Simulation summary

compound & space group & case & functional & remark & result \\
\hline
HfSiO4/Si(001) & - & O atom (bonded to 2 Si at 1.63 to 1.64 Å with an angle of 145°; 4.1 Å from the defect's centre; 0.1 Å into the Si from the interface) at a Si dangling bond (backed by three Si) (charge +1; 1.0 Å into the Si from the interface) in a stack & HSE06 ΔSCF & atoms' shifts narrowly missed their lab check; one small model of the interface; includes this model's interface dipole & core-level O 1s binding-energy shift (relative to the mean line inside the amorphous HfSiO4 without the defect) -0.03 eV \\
amorphous indium gallium zinc oxide with an atomic ratio of In:Ga:Zn = 2:1:1 & - & In atom (with a share of the trapped electrons; neighbours O at 2.16, 2.21, 2.22 and 2.34 Å; nearest metal In at 2.83 Å; 3.59 Å from the defect) at interstitial H (charge -1; as a hydroxyl; nearest metals Zn at 2.3 Å, In at 2.6 Å, In at 2.7 Å, In at 3.0 Å and In at 3.0 Å) & r²SCAN & not checked against measurements; a learned potential made the glass; it may ionize in a larger cell; metals trap two of the electrons, and in HSE06 such forms are almost never as stable as charge +1; without the cell's charged background, about 0.2 eV higher per unit of positive charge; with the core hole its sign may differ & initial-state In 1s binding-energy shift (relative to its element's mean in the defect-free film) 0.03 eV; initial-state In 1s binding-energy shift (relative to the same atom without the defect) -0.27 eV \\
gaseous TiOI⁻ & - & triplet, anion of: iodooxotitanium & B2GP-PLYP-D3(BJ)//ωB97X-D3(BJ) & the singlet is spin-contaminated, so the true gap is probably about twice this & electronic energy of the singlet relative to the triplet 0.18 eV \\
gas-phase dissociative electron attachment e⁻ + AlCpH2 → AlH2 + Cp⁻ & - & - & B2GP-PLYP-D3(BJ)//ωB97X-D3(BJ) & not checked against measurements & thermochemical threshold energy at 0 K 1.54 eV \\
gaseous Ga(OH)2 & - & name: dihydroxogallium & ωB97M-V//ωB97X-D3(BJ) & - & Ga 4s share of the extra electron's orbital in the relaxed anion 46 %; O 2p share of the extra electron's orbital in the relaxed anion 25 %; Ga 4p share of the extra electron's orbital in the relaxed anion 19 %; share of the extra electron's orbital in the relaxed anion that lies outside the free atoms' occupied shells 7 %; root-mean-square radius of the extra electron's orbital in the relaxed anion 1.9 Å \\
Cu occupying a Ru site at the coincidence-site-lattice Σ9 (221)[1-10] symmetric tilt boundary in CsCl-type RuAl & - & on a Ru site at a distance of 1.3 Å from the grain boundary plane, 1 solute atom per 0.80 nm² of boundary & r²SCAN & not checked against measurements & segregation energy from a substitutional site in bulk RuAl (negative if bound) -0.03 eV \\
cubic Ni3Si & Pm-3m & interstitial O atom, p(O2) = 1 bar, compound formation neglected & RPBE on rescaled r²SCAN geometries & not checked against measurements & log10 of the solubility in O atoms per host atom (100 °C) -22.4; log10 of the solubility in O atoms per host atom (400 °C) -14.5; log10 of the solubility in O atoms per host atom (800 °C) -10.8 \\
CH3CHC(ads) on nitrogen-terminated ε-TaN(10-11) & - & - & rev-vdW-DF2 & - & shortest bond from adsorbate C to surface Ta 2.15 Å; longest C-C bond length within the adsorbate 1.50 Å; C-H bond length within the adsorbate 1.10 Å \\
HfSiO4 in non-crystalline form & - & reaction Si-O + H2 → Si-H + H-O of one molecule with one Si-O bond, at one 1.62 Å bond picked for a low transition state, with the attacked Si bonded to 4 O, and the leaving O to 1 Si and 2 Hf at angles of 98° and 155° to the bond, before the molecule comes & r²SCAN+rVV10 & a learned potential made the glass & Bader charge of the attacked Si 3.22 e; Bader charge of the leaving O -1.50 e \\
H-precovered GaN(0001), reaction site excepted & - & reaction NH3(g) + CH3* → NH2* + CH4(g) (exchange with a surface group; the molecule's H atom bonds to the surface group's C atom, and the rest of the molecule stays on the surface) at a surface Ga atom, H adatoms at 0.75 per surface atom, one of them on an adjacent Ga, 1.05 nm² cell & HSE06-D3(BJ)//r²SCAN+rVV10 & not checked against measurements; includes a rearrangement after desorption & desorption energy of the gaseous product -0.05 eV \\
wurtzite ZnO & P63mc & In on Zn's site next to a vacancy of Zn, charge +1, spin 1, about Cs symmetry, nucleus: O with 4 Zn at 1.96 to 1.98 Å, 3.02 Å from the atom with the most spin, mean of 2 alike & DD-PBE0 on HSE06 geometries & - & isotropic ¹⁷O hyperfine coupling a -1.77 MHz; axial ¹⁷O hyperfine coupling b (A∥ = a + 2b) -2.89 MHz; quadrupole coupling eQVzz/h of ¹⁷O -0.59 MHz; net spin on the atom (in its Voronoi cell) 0.031 electrons \\
cubic BAs & - & C dopant on a B site, uncharged, spin magnetic moment 1 μB & r²SCAN + T-matrix and Boltzmann transport & this method missed its lab check; leaves out scattering by the defect's spin or reorientation; rough, as its electronic state depends on the k-points; sensitive to a small gap between the defect's levels & threshold defect concentration (lowering the lattice thermal conductivity at 300 K by 10%) 1.1e+18 cm⁻³; threshold defect concentration (lowering the lattice thermal conductivity at 300 K by 50%) 1.1e+19 cm⁻³ \\
monoclinic HfO2 & P21/c & Ni on Hf's site, charge -1, spin 1/2, about C1 symmetry, nucleus: O with 1 Ni at 2.02 Å and 3 Hf at 2.16 to 2.26 Å, 2.02 Å from the atom with the most spin & r²SCAN on HSE06 geometries & the ground state is unsure & quadrupole coupling eQVzz/h of ¹⁷O -3.93 MHz; net spin on the atom (in its Voronoi cell) -0.033 electrons \\
aqueous conversion of [Hf(C4H3O6)(OH)2(H2O)]⁻ (octahedral, singlet, ligand bound by 1 alcohol O and 2 carboxyl O, protonated at alcohol O) to [Hf(C4H3O6)(OH)2(H2O)2]⁻ (capped trigonal prismatic, singlet, ligand bound by 1 alcohol O and 2 carboxyl O, protonated at alcohol O) & - & balanced by liquid water; ligand, in any protonation state: L-tartrate & ωB97M-V/SMD//B3LYP-D4 with 12 explicit outer waters and a learned potential's vibrations & not checked against measurements; unsure by about 10 kJ/mol & standard Gibbs energy change at 25 °C 15.0 kJ/mol \\
Si(110) terminated by one H atom per outermost Si atom & - & reaction Si-H* + HfCl4 → Si-HfCl3* + HCl (ligand exchange on a hydrogen-ended surface), periodic surface cell, 1.25 nm² & HSE06-D3(BJ)//r²SCAN+rVV10 & not checked against measurements & adsorption energy before reaction (negative if bound) -0.53 eV; reaction energy (from the separated reactants to the separated products) 1.30 eV; reaction energy (from the separated reactants to the adsorbed products, before desorption) 1.08 eV; desorption energy of the gaseous product 0.22 eV \\
am-InGaZnO4 & - & O atom (bonded to 1 In, 2 Ga and 1 Zn; 3.53 Å from the defect) at interstitial H (charge +1; as a hydroxyl; nearest metals In at 2.5 Å, In at 2.7 Å, Ga at 2.7 Å, Ga at 2.9 Å and In at 3.1 Å) & r²SCAN & not checked against measurements; a learned potential made the glass; without the cell's charged background, about 0.2 eV higher per unit of positive charge; with the core hole its sign may differ & initial-state O 1s binding-energy shift (relative to its element's mean in the defect-free film) 0.47 eV; initial-state O 1s binding-energy shift (relative to the same atom without the defect) -0.07 eV \\
amorphous In-Ga-Zn oxide (In:Ga:Zn = 5:1:3) & - & O atom (bonded to 4 In; 2.50 Å from the defect) at an O vacancy (charge +2; the missing O was bonded to 2 In and 2 Zn; nearest metals In at 2.4 Å, Zn at 2.5 Å, Zn at 2.5 Å, In at 2.7 Å and Zn at 3.0 Å) & HSE06 on r²SCAN geometries & such values missed their lab check; a learned potential made the glass & quadrupole coupling C_Q of ¹⁷O 3.93 MHz \\
CH3C(ad) → CH2C(ad) + H(ad) on β-Mo2N(001) (Mo/N-terminated) & - & - & harmonic transition-state theory on optB88-vdW//rev-vdW-DF2 & the same calculation in rev-vdW-DF2 missed its lab check on barriers & log10 of the forward rate constant in s⁻¹ (200 °C) 10.0; log10 of the forward rate constant in s⁻¹ (300 °C) 10.5; log10 of the forward rate constant in s⁻¹ (400 °C) 10.9; log10 of the backward rate constant in s⁻¹ (300 °C, per site at unit coverages) 7.9 \\
gas-phase dissociative attachment (e + AlCl2(NSi2H6) → NSi2H6⁻ + AlCl2) & - & - & CCSD(T)//ωB97X-D3(BJ) & not checked against measurements & thermochemical threshold energy at 0 K 1.85 eV \\
non-crystalline SiOCN with 11 atom % H (represented by Si40O40N18C10H14) & - & reaction Si-N + HCl → Si-Cl + H-N of one molecule with one Si-N bond, one 1.72 Å Si-N bond singled out for a low TS, attacked Si center bearing 1 O and 3 N, outgoing N attached to 1 H and 2 Si with its other bonds 116° and 116° from the one that breaks & transition-state theory on r²SCAN+rVV10 & not checked against measurements; the glass is a bond-switching model; the highest of 2 saddles; the attacked bond doesn't fully break; no tunnelling or back reaction & log10 of the prefactor in s⁻¹ (including the zero-point term, 25 °C) 13.0; log10 of the rate constant in s⁻¹ (once the molecule is beside the bond, 400 °C) 12.5; log10 of the rate per bond in s⁻¹ (in equilibrium with the gas at 1 bar, 400 °C) 9.8; log10 of the prefactor in s⁻¹ (including the zero-point term, 400 °C) 13.0; log10 of the rate constant in s⁻¹ (once the molecule is beside the bond, 900 °C) 12.7; log10 of the rate per bond in s⁻¹ (in equilibrium with the gas at 1 bar, 900 °C) 8.6 \\
corundum (Al2O3) & - & P dopant on an O site, charge state +5, off-site P (interstitial–vacancy-like), free-carrier scattering neglected, directionally averaged & PBEsol (partly with r²SCAN force constants) + T-matrix and Boltzmann transport & the same calculation in r2SCAN missed its lab check on dopants that give free carriers; the defect's scattering is probably a little low & threshold defect concentration (lowering the lattice thermal conductivity at 300 K by 10%) 1.3e+19 cm⁻³; threshold defect concentration (lowering the lattice thermal conductivity at 300 K by 50%) 1.8e+20 cm⁻³ \\
amorphous In-Ga-Zn oxide (In:Ga:Zn = 2:3:1) & - & O atom (neighbours Ga at 1.85 Å (which has 4 O), Zn at 1.98 Å (5 O), In at 2.07 Å (4 O)), defect-free, quenched sample 2 & HSE06 ΔSCF on r²SCAN geometries & not checked against measurements; a learned potential made the glass & core-level O 1s binding-energy shift (relative to its element's mean in the defect-free film) 0.65 eV \\
CH3N* -> CH2N* + H* on RhSi(011) with the MnP structure, Si-terminated, in the b < a < c setting & - & - & r²SCAN+rVV10//rev-vdW-DF2 & not checked against measurements & reaction energy (each species adsorbed separately) -0.16 eV \\
anosovite-type Ta3N5 & - & Mg dopant on a Ta site, 8f Wyckoff site, 6 N neighbours at a mean 2.09 Å, elemental reservoirs & r²SCAN with HSE06 band edges & not checked against measurements & formation energy with Fermi level in mid gap 4.04 eV; most stable charge with Fermi level in mid gap -3 e \\